Computed values

CsBaAcBr₆ (space group P3̄1c)
functional: r²SCAN+rVV10
principal EFG component Vzz at the Cs site: 3.13 ×10²¹ V/m²
asymmetry parameter η of the Cs EFG tensor: 0.00
magnitude of CQ(Cs): 0.260 MHz
highest NQR transition frequency for Cs: 0.056 MHz
principal EFG component Vzz at the Ba site: 3.10 ×10²¹ V/m²
asymmetry parameter η of the Ba EFG tensor: 0.00

YAuAs₂ (space group Cmce)
functional: r2SCAN meta-GGA
principal EFG component Vzz at the Y site: 3.24 ×10²¹ V/m²
asymmetry parameter η of the Y EFG tensor: 0.14

Ca2CuZn2Sb3 (space group P63/mmc)
functional: r²SCAN+rVV10
principal EFG component Vzz at the Ca site: 0.04 ×10²¹ V/m²
asymmetry parameter η of the Ca EFG tensor: 0.00
magnitude of CQ(Ca): 0.042 MHz
highest NQR transition frequency for Ca: 0.009 MHz
principal EFG component Vzz at the Cu site: 6.71 ×10²¹ V/m²
asymmetry parameter η of the Cu EFG tensor: 0.00

CaAl2Si2-type BaCd₂As₂
functional: r²SCAN+rVV10
principal EFG component Vzz at the Ba site: -1.51 ×10²¹ V/m²
asymmetry parameter η of the Ba EFG tensor: 0.00
magnitude of CQ(Ba): 8.64 MHz
highest NQR transition frequency for Ba: 4.32 MHz
principal EFG component Vzz at the Cd site: 1.61 ×10²¹ V/m²
asymmetry parameter η of the Cd EFG tensor: 0.00

RbSrSiO₃(OH) (space group P2₁)
functional: r2SCAN meta-GGA
principal EFG component Vzz at the Rb site: 5.30 ×10²¹ V/m²
asymmetry parameter η of the Rb EFG tensor: 0.96
magnitude of CQ(Rb): 17.1 MHz
highest NQR transition frequency for Rb: 9.78 MHz
principal EFG component Vzz at the Sr site: -7.45 ×10²¹ V/m²
asymmetry parameter η of the Sr EFG tensor: 0.94

YNiRh₄Ga₂ (space group P4/mmm)
functional: r2SCAN meta-GGA
principal EFG component Vzz at the Rh site: -0.68 ×10²¹ V/m²
asymmetry parameter η of the Rh EFG tensor: 0.84

CoGeO3 (space group R-3)
functional: r²SCAN+U
principal EFG component Vzz at the Co site: 9.92 ×10²¹ V/m²
asymmetry parameter η of the Co EFG tensor: 0.00
magnitude of CQ(Co): 101 MHz
highest NQR transition frequency for Co: 21.6 MHz
principal EFG component Vzz at the Ge site: 2.02 ×10²¹ V/m²
asymmetry parameter η of the Ge EFG tensor: 0.00

Ti3Ta2Mo (space group P-1)
functional: r2SCAN meta-GGA
principal EFG component Vzz at the Mo site: 2.44 ×10²¹ V/m²
asymmetry parameter η of the Mo EFG tensor: 0.16
magnitude of CQ(Mo): 1.30 MHz
highest NQR transition frequency for Mo: 0.387 MHz

SrIrSn2 (space group P21/m)
functional: r2SCAN meta-GGA
principal EFG component Vzz at the Sr site: 3.16 ×10²¹ V/m²
asymmetry parameter η of the Sr EFG tensor: 0.13
magnitude of CQ(Sr): 23.3 MHz
highest NQR transition frequency for Sr: 3.88 MHz

Sr₆Mg₂N (space group Fm3̄m)
functional: r2SCAN meta-GGA
principal EFG component Vzz at the Sr site: -6.61 ×10²¹ V/m²
asymmetry parameter η of the Sr EFG tensor: 0.00
magnitude of CQ(Sr): 48.8 MHz
highest NQR transition frequency for Sr: 8.13 MHz
principal EFG component Vzz at the Mg site: 0.00 ×10²¹ V/m²
principal EFG component Vzz at the N site: 0.00 ×10²¹ V/m²

YPd6In5 (space group Cmmm)
functional: r2SCAN meta-GGA
principal EFG component Vzz at the Y site: 1.51 ×10²¹ V/m²
asymmetry parameter η of the Y EFG tensor: 0.80

Rb₃LaSc₂Se₆ (space group C2/m)
functional: r²SCAN+rVV10
principal EFG component Vzz at the La site: 6.19 ×10²¹ V/m²
asymmetry parameter η of the La EFG tensor: 0.08
magnitude of CQ(La): 30.8 MHz
highest NQR transition frequency for La: 6.60 MHz
principal EFG component Vzz at the Sc site: 0.31 ×10²¹ V/m²
asymmetry parameter η of the Sc EFG tensor: 0.27

RbEuSb (space group P4/nmm)
functional: r²SCAN+rVV10
principal EFG component Vzz at the Rb site: -0.30 ×10²¹ V/m²
asymmetry parameter η of the Rb EFG tensor: 0.00
magnitude of CQ(Rb): 0.954 MHz
highest NQR transition frequency for Rb: 0.477 MHz
principal EFG component Vzz at the Eu site: 4.50 ×10²¹ V/m²
asymmetry parameter η of the Eu EFG tensor: 0.00

MgHf(SO₄)₃ (space group R3c)
functional: r2SCAN meta-GGA
principal EFG component Vzz at the Mg site: 0.107 ×10²¹ V/m²
asymmetry parameter η of the Mg EFG tensor: 0.00
magnitude of CQ(Mg): 0.513 MHz
highest NQR transition frequency for Mg: 0.154 MHz
principal EFG component Vzz at the Hf site: 3.03 ×10²¹ V/m²
asymmetry parameter η of the Hf EFG tensor: 0.00

LaSc₃Se₆ (space group P2₁/m)
functional: r2SCAN meta-GGA
principal EFG component Vzz at the La site: -2.97 ×10²¹ V/m²
asymmetry parameter η of the La EFG tensor: 0.41
magnitude of CQ(La): 14.8 MHz
highest NQR transition frequency for La: 3.12 MHz

YCo2GeSi (space group I4mm)
functional: r2SCAN meta-GGA
principal EFG component Vzz at the Ge site: 4.86 ×10²¹ V/m²
asymmetry parameter η of the Ge EFG tensor: 0.00
magnitude of CQ(Ge): 23.0 MHz
highest NQR transition frequency for Ge: 3.84 MHz
principal EFG component Vzz at the Si site: 3.07 ×10²¹ V/m²
asymmetry parameter η of the Si EFG tensor: 0.00

ScInF₄ (space group C2/c)
functional: r2SCAN meta-GGA
principal EFG component Vzz at the Sc site: -2.52 ×10²¹ V/m²
asymmetry parameter η of the Sc EFG tensor: 0.21
magnitude of CQ(Sc): 13.4 MHz
highest NQR transition frequency for Sc: 2.86 MHz
principal EFG component Vzz at the In site: -7.03 ×10²¹ V/m²
asymmetry parameter η of the In EFG tensor: 0.06

CsRbGa₂Cl₈ (space group R3̄)
functional: r²SCAN+rVV10
principal EFG component Vzz at the Cs site: -5.52 ×10²¹ V/m²
asymmetry parameter η of the Cs EFG tensor: 0.00
magnitude of CQ(Cs): 0.457 MHz
highest NQR transition frequency for Cs: 0.098 MHz
principal EFG component Vzz at the Rb site: 0.53 ×10²¹ V/m²
asymmetry parameter η of the Rb EFG tensor: 0.00

Cs₃RbCr₂O₈ (space group P3̄m1)
functional: r2SCAN meta-GGA
principal EFG component Vzz at the Rb site: -4.39 ×10²¹ V/m²
asymmetry parameter η of the Rb EFG tensor: 0.00
magnitude of CQ(Rb): 14.2 MHz
highest NQR transition frequency for Rb: 7.08 MHz
principal EFG component Vzz at the Cr site: -1.02 ×10²¹ V/m²
asymmetry parameter η of the Cr EFG tensor: 0.00

LiCoCl₃ (space group P2₁/m)
functional: r²SCAN+U+rVV10
principal EFG component Vzz at the Li site: 0.08 ×10²¹ V/m²
asymmetry parameter η of the Li EFG tensor: 0.20
magnitude of CQ(Li): 0.077 MHz
highest NQR transition frequency for Li: 0.039 MHz
principal EFG component Vzz at the Co site: 0.49 ×10²¹ V/m²
asymmetry parameter η of the Co EFG tensor: 0.55

Rb₂PbGe₂S₆ (space group C2/c)
functional: r²SCAN+rVV10
principal EFG component Vzz at the Ge site: 7.21 ×10²¹ V/m²
asymmetry parameter η of the Ge EFG tensor: 0.86
magnitude of CQ(Ge): 34.2 MHz
highest NQR transition frequency for Ge: 5.34 MHz

Ba₂Mg₃Bi₄ (space group Cmce)
functional: r²SCAN+rVV10
principal EFG component Vzz at the Ba site: 1.08 ×10²¹ V/m²
asymmetry parameter η of the Ba EFG tensor: 0.80
magnitude of CQ(Ba): 6.16 MHz
highest NQR transition frequency for Ba: 3.39 MHz

BaPd₂SnSe₄ (space group I4̄2m)
functional: r²SCAN+rVV10
principal EFG component Vzz at the Ba site: -3.13 ×10²¹ V/m²
asymmetry parameter η of the Ba EFG tensor: 0.00
magnitude of CQ(Ba): 17.9 MHz
highest NQR transition frequency for Ba: 8.93 MHz
principal EFG component Vzz at the Sn site: -2.29 ×10²¹ V/m²
asymmetry parameter η of the Sn EFG tensor: 0.00

C₁₄H₆BiClN₂O₄ (space group P1̄)
functional: r²SCAN+rVV10
principal EFG component Vzz at the Bi site: -24.6 ×10²¹ V/m²
asymmetry parameter η of the Bi EFG tensor: 0.56
magnitude of CQ(Bi): 251 MHz
highest NQR transition frequency for Bi: 40.8 MHz
principal EFG component Vzz at the Cl site: 15.8 ×10²¹ V/m²
asymmetry parameter η of the Cl EFG tensor: 0.05